DFT results

formula  space group  functional  result
Tl6Ge2O7  P-3  r²SCAN  m* of holes parallel to the (001) plane 0.90 m0; hole effective mass along c 16 m0
Na2CeYO4  P2/m  r2SCAN+U  me* (DOS) 1.3 m0; 300 K effective density of conduction-band states NC 3.7e+19 per cm³; separation between the lowest conduction band and the next one of the same spin 0.15 eV; DOS effective mass m*_DOS (holes) 33 m0; effective valence band density of states (300 K) 4.8e+21 per cm³